Al2B2PSbAs2 in P1, triclinic
functional: r²SCAN
mixing enthalpy with respect to Cm Al2B2PAs3 and Cm Al2B2PSb3: 58.35 meV/atom